Simulation summary

As1 Sb1 Sc2 (P4/mmm) by hybrid DFT (HSE06) -> calculated band gap 0.00 eV